First-principles data

| crystal | symmetry | theory | remark | result |
|---|---|---|---|---|
| MgHg2Te3 | #36 | r2SCAN+rVV10 | - | frequency of the highest phonon mode 262 cm-1; frequency of the highest longitudinal optical (LO) mode at the Γ point 262 cm-1; arithmetic mean of the phonon frequencies 109 cm-1; Debye characteristic temperature from the first moment of the phonon spectrum 209 K; largest frequency gap in the phonon band structure 103 cm-1; zero-point energy 20.2 meV atom⁻¹ |
| calcite-type cadmium carbonate | - | DFT-r2SCAN | - | frequency of the highest phonon mode 1546 cm-1; frequency of the highest longitudinal optical (LO) mode at the Γ point 1546 cm-1; arithmetic mean of the phonon frequencies 531 cm-1; Debye characteristic temperature from the first moment of the phonon spectrum 1019 K; largest frequency gap in the phonon band structure 335 cm-1; zero-point energy 98.7 meV atom⁻¹ |
| CrTiMoO6 | #102 | r2SCAN+U | - | frequency of the highest phonon mode 800 cm-1; arithmetic mean of the phonon frequencies 395 cm-1; Debye characteristic temperature from the first moment of the phonon spectrum 758 K; largest frequency gap in the phonon band structure 35 cm-1; zero-point energy 73.4 meV atom⁻¹; cv at 298 K 0.564 J/g·K |
| BaZrGe2O7 | #5 | DFT-r2SCAN | - | frequency of the highest phonon mode 893 cm-1; frequency of the highest longitudinal optical (LO) mode at the Γ point 872 cm-1; arithmetic mean of the phonon frequencies 367 cm-1; Debye characteristic temperature from the first moment of the phonon spectrum 704 K; largest frequency gap in the phonon band structure 149 cm-1; zero-point energy 68.3 meV atom⁻¹ |
| Li8PuO6 | #148 | DFT-r2SCAN | - | frequency of the highest phonon mode 741 cm-1; frequency of the highest longitudinal optical (LO) mode at the Γ point 720 cm-1; arithmetic mean of the phonon frequencies 383 cm-1; Debye characteristic temperature from the first moment of the phonon spectrum 735 K; largest frequency gap in the phonon band structure 39 cm-1; zero-point energy 71.2 meV atom⁻¹ |
| Hg3AsSe4I | #186 | r2SCAN+rVV10 | - | frequency of the highest phonon mode 274 cm-1; arithmetic mean of the phonon frequencies 111 cm-1; Debye characteristic temperature from the first moment of the phonon spectrum 212 K; largest frequency gap in the phonon band structure 40 cm-1; zero-point energy 20.6 meV atom⁻¹; cv at 298 K 0.194 J/g·K |
| AgPS3 | C2/m | DFT-r2SCAN | - | frequency of the highest phonon mode 635 cm-1; frequency of the highest longitudinal optical (LO) mode at the Γ point 635 cm-1; arithmetic mean of the phonon frequencies 235 cm-1; Debye characteristic temperature from the first moment of the phonon spectrum 451 K; largest frequency gap in the phonon band structure 71 cm-1; zero-point energy 43.7 meV atom⁻¹ |
| BaV2(P2O7)2 | P-1 | r2SCAN+U | - | frequency of the highest phonon mode 1275 cm-1; frequency of the highest longitudinal optical (LO) mode at the Γ point 1269 cm-1; arithmetic mean of the phonon frequencies 504 cm-1; Debye characteristic temperature from the first moment of the phonon spectrum 966 K; largest frequency gap in the phonon band structure 126 cm-1; zero-point energy 93.7 meV atom⁻¹ |
| Ta2Co2AlSb | #122 | DFT-r2SCAN | - | frequency of the highest phonon mode 361 cm-1; frequency of the highest longitudinal optical (LO) mode at the Γ point 359 cm-1; arithmetic mean of the phonon frequencies 213 cm-1; Debye characteristic temperature from the first moment of the phonon spectrum 409 K; largest frequency gap in the phonon band structure 0 cm-1; zero-point energy 39.6 meV atom⁻¹ |
| CaP3 | P-1 | DFT-r2SCAN | may be too low, without LO-TO splitting | frequency of the highest phonon mode 465 cm-1 |
| CuTaO3F | P-1 | DFT-r2SCAN | - | frequency of the highest phonon mode 1016 cm-1; frequency of the highest longitudinal optical (LO) mode at the Γ point 1016 cm-1; arithmetic mean of the phonon frequencies 352 cm-1; Debye characteristic temperature from the first moment of the phonon spectrum 676 K; largest frequency gap in the phonon band structure 115 cm-1; zero-point energy 65.5 meV atom⁻¹ |
| tricadmium silicate (Cd3SiO5) | #129 | DFT-r2SCAN | - | frequency of the highest phonon mode 1013 cm-1; frequency of the highest longitudinal optical (LO) mode at the Γ point 1013 cm-1; arithmetic mean of the phonon frequencies 349 cm-1; Debye characteristic temperature from the first moment of the phonon spectrum 670 K; largest frequency gap in the phonon band structure 279 cm-1; zero-point energy 65.0 meV atom⁻¹ |
| sodium tetrabromogallate (NaGaBr4) | #62 | r2SCAN+rVV10 | - | frequency of the highest phonon mode 304 cm-1; frequency of the highest longitudinal optical (LO) mode at the Γ point 304 cm-1; arithmetic mean of the phonon frequencies 120 cm-1; Debye characteristic temperature from the first moment of the phonon spectrum 229 K; largest frequency gap in the phonon band structure 47 cm-1; zero-point energy 22.2 meV atom⁻¹ |
| MgPtTeO6 | #102 | DFT-r2SCAN | - | frequency of the highest phonon mode 799 cm-1; frequency of the highest longitudinal optical (LO) mode at the Γ point 782 cm-1; arithmetic mean of the phonon frequencies 418 cm-1; Debye characteristic temperature from the first moment of the phonon spectrum 803 K; largest frequency gap in the phonon band structure 89 cm-1; zero-point energy 77.8 meV atom⁻¹ |
| alpha-sodium ferrite | #166 | r2SCAN+U | - | frequency of the highest phonon mode 586 cm-1; frequency of the highest longitudinal optical (LO) mode at the Γ point 578 cm-1; arithmetic mean of the phonon frequencies 326 cm-1; Debye characteristic temperature from the first moment of the phonon spectrum 626 K; largest frequency gap in the phonon band structure 0 cm-1; zero-point energy 60.7 meV atom⁻¹ |
| ferric titanate (Fe2TiO5) | #15 | r2SCAN+U | - | frequency of the highest phonon mode 766 cm-1; arithmetic mean of the phonon frequencies 369 cm-1; Debye characteristic temperature from the first moment of the phonon spectrum 707 K; largest frequency gap in the phonon band structure 0 cm-1; zero-point energy 68.6 meV atom⁻¹; cv at 298 K 0.632 J/g·K |
| Ca3PN | Pnma | DFT-r2SCAN | - | frequency of the highest phonon mode 505 cm-1; frequency of the highest longitudinal optical (LO) mode at the Γ point 505 cm-1; arithmetic mean of the phonon frequencies 230 cm-1; Debye characteristic temperature from the first moment of the phonon spectrum 442 K; largest frequency gap in the phonon band structure 0 cm-1; zero-point energy 42.8 meV atom⁻¹ |
| Ba2CrNbO6 | #194 | r2SCAN+U | - | frequency of the highest phonon mode 805 cm-1; arithmetic mean of the phonon frequencies 321 cm-1; Debye characteristic temperature from the first moment of the phonon spectrum 617 K; largest frequency gap in the phonon band structure 40 cm-1; zero-point energy 59.8 meV atom⁻¹; cv at 298 K 0.386 J/g·K |
| SrW2O6 | #12 | r2SCAN+U | - | frequency of the highest phonon mode 780 cm-1; frequency of the highest longitudinal optical (LO) mode at the Γ point 772 cm-1; arithmetic mean of the phonon frequencies 357 cm-1; Debye characteristic temperature from the first moment of the phonon spectrum 684 K; largest frequency gap in the phonon band structure 32 cm-1; zero-point energy 66.3 meV atom⁻¹ |
| CuGe2P3 | Imm2 | DFT-r2SCAN | may be too low, without LO-TO splitting | frequency of the highest phonon mode 404 cm-1 |
| Ba3Al5 | P63/mmc | DFT-r2SCAN | - | frequency of the highest phonon mode 309 cm-1; arithmetic mean of the phonon frequencies 151 cm-1; Debye characteristic temperature from the first moment of the phonon spectrum 289 K; largest frequency gap in the phonon band structure 24 cm-1; zero-point energy 28.1 meV atom⁻¹; cv at 298 K 0.345 J/g·K |
| MgPtSc2O6 | R-3 | DFT-r2SCAN | - | frequency of the highest phonon mode 739 cm-1; frequency of the highest longitudinal optical (LO) mode at the Γ point 739 cm-1; arithmetic mean of the phonon frequencies 386 cm-1; Debye characteristic temperature from the first moment of the phonon spectrum 740 K; largest frequency gap in the phonon band structure 30 cm-1; zero-point energy 71.7 meV atom⁻¹ |
| Li3MnO4 | Pmn21 | r2SCAN+U | - | frequency of the highest phonon mode 883 cm-1; frequency of the highest longitudinal optical (LO) mode at the Γ point 880 cm-1; arithmetic mean of the phonon frequencies 418 cm-1; Debye characteristic temperature from the first moment of the phonon spectrum 801 K; largest frequency gap in the phonon band structure 193 cm-1; zero-point energy 77.7 meV atom⁻¹ |
| Rb2CaCd2O4 | C2/m | DFT-r2SCAN | - | frequency of the highest phonon mode 562 cm-1; frequency of the highest longitudinal optical (LO) mode at the Γ point 562 cm-1; arithmetic mean of the phonon frequencies 219 cm-1; Debye characteristic temperature from the first moment of the phonon spectrum 421 K; largest frequency gap in the phonon band structure 16 cm-1; zero-point energy 40.8 meV atom⁻¹ |